Task: estimate the AM05 result for tetragonal SnGeSeTe (space group P4/mmm).
Answer: calculated band gap 0.00 eV

Q: What does mBJ give for rhombohedral Sc2InAlO6 (space group R3) (-2% biaxial strain parallel to (0001))?
A: The calculated band gap is 5.76 eV.

Q: What does HSE06 give for rhombohedral Mg2AsCl (space group R3m) (-1.5% biaxial strain parallel to (0001))?
A: The calculated band gap is 0.61 eV.

Task: estimate the GW (G0W0@PBE) result for rhombohedral MoSeTe (space group R3m).
Answer: calculated band gap 0.80 eV

Q: What does HSE06 give for monoclinic GeSiO4 (space group C2) (+1% biaxial strain parallel to (010))?
A: The calculated band gap is 5.69 eV.

Task: estimate the r2SCAN result for cubic Ba3NBi (space group Pm-3m) (remark: doubtful: the gap is so narrow that the bands may be crossed or inverted).
Answer: calculated band gap 0.14 eV

Task: estimate the B3PW91 result for orthorhombic InGaPSb (space group Pmm2) (+2% biaxial (001) strain at constant perpendicular cell length) (remark: doubtful: the run may have ended in a false, metastable or unconverged electronic or spin state).
Answer: calculated band gap 0.40 eV

Q: What does HSEsol give for rhombohedral LiBiTiSnO6 (space group R3) (under uniaxial strain of +1.5% in the [11-20] direction)?
A: The calculated band gap is 3.50 eV.

Q: What does r2SCAN give for anatase titania (space group I4_1/amd) (+1.5% biaxial strain parallel to (001))?
A: The calculated band gap is 2.39 eV.
As measured, unstrained TiO2 (anatase, I41/amd) has a band gap of 3.2 eV (bulk value).

Task: estimate the r2SCAN result for cubic Sr2CrGeO6 (space group Fm-3m) (keeping the Sr2CrSnO6 lattice).
Answer: calculated band gap 0.00 eV

Q: What does GFN1-xTB (tight binding) give for GeSi4C5 (space group R3m)?
A: The calculated band gap is 2.54 eV.

Q: What does AM05 give for tetragonal Sr2BiNbO6 (space group P4/mmm) (at a pressure of 10 GPa)?
A: The calculated band gap is 0.00 eV.

Q: What does HSEsol give for tetragonal MgSnS2 (space group P4/nmm) (at a pressure of 2 GPa)?
A: The calculated band gap is 0.95 eV.

Q: What does HSE06@PBE give for β-NaFeO2-type LGSe?
A: The calculated band gap is 3.10 eV.
When LiGaSe2 (Pna21) is measured, the band gap is 3.65 eV (single crystal, 298 K).

Q: What does LDA give for rhombohedral In3AlO6 (space group R32)?
A: The calculated band gap is 1.65 eV.

Q: What does HSE06 give for orthorhombic Li2BiSbS4 (space group Pmma)?
A: The calculated band gap is 0.00 eV.

Task: estimate the LDA (VWN) result for tetragonal HfNbCN (space group P4/mmm).
Answer: calculated band gap 0.00 eV

Q: What does PBEsol give for hexagonal FeCo3 (space group P-6m2)?
A: The calculated band gap is 0.00 eV.

Task: estimate the PBE0 result for ScInGa2O6 (space group R3).
Answer: calculated band gap 5.27 eV

Q: What does GW (G0W0@PBE) give for rock-salt cesium chloride (at a pressure of 3 GPa)?
A: The calculated band gap is 7.65 eV.
Experimentally, CsCl (CsCl type, Pm-3m) at ambient pressure has a band gap of 8.3 eV (mostly low-temperature values).

Q: What does PBEsol give for a nanosheet of zirconium diselenide (uniaxially strained by -1.2% along a shortest lattice vector)?
A: The calculated band gap is 0.20 eV.

Task: estimate the WC result for orthorhombic HfMoCo2Si2 (space group Pmc2_1) (-1.5% biaxial strain parallel to (001)).
Answer: calculated band gap 0.00 eV

Q: What does HSE06 give for orthorhombic GeZnO2 (space group Cmmm)?
A: The calculated band gap is 1.41 eV.

Task: estimate the PBE result for orthorhombic NaCoF4 (space group Cmmm) (-1% biaxial strain parallel to (001)).
Answer: calculated band gap 0.76 eV